First-principles data

crystal & space group & case & method & result \\
\hline
Ni₂LaMgP₂ & #164 & Li incorporated on the Mg sublattice (Li(Mg)), sublattice concentration 1/4 & DFT (r2SCAN) & cell length a 3.977 Å; c lattice constant 6.904 Å; ⟨dNN⟩ (dopant site, 12-fold coordination) 2.613 Å; relative change in volume per atom -1.517 % \\
Ba2Bi2S5 & C2/m & neutral H interstitial, 36-atom cell, from the pure elements & SevenNet-l3i5 (machine-learned potential) & energy of formation 0.23 eV \\